| crystal | symmetry | functional | result |
|---|---|---|---|
| KCdSbCl6 | P312 | HSE06 hybrid DFT | calculated band gap 4.28 eV |
| Sr2AuP | Fm-3m | HSE06 hybrid DFT | calculated smallest direct gap 1.321 eV |
| TiV2SiC4 | P3m1 | HSE06 hybrid DFT | bulk modulus 212 GPa |
| InGaRbCsO4 | P2/m | DD-RSH-CAM | calculated band gap 4.94 eV |